First-principles data

Task: estimate the r2SCAN result for K2PbSeTe (P2_1/m).
Answer: average Pb nearest-neighbor distance 2.684 angstrom

Q: What does r2SCAN give for Pb2Si2CGe3 (Cm)?
A: The average Pb nearest-neighbor distance is 2.367 angstrom.